Calculated properties

Formula; Space group; Theory; Strontium electric field gradient (Vzz) [×10²¹ V/m²]; (Vxx − Vyy)/Vzz at the Sr site; Absolute value of the nuclear quadrupole coupling constant of strontium [MHz]; Highest-frequency Sr NQR line [MHz]; Yttrium electric field gradient (Vzz) [×10²¹ V/m²]; (Vxx − Vyy)/Vzz at the Y site
SrYCoO4; Aem2, no. 39; r2SCAN+U; -4.53; 0.24; 33.4; 5.55; -6.88; 0.29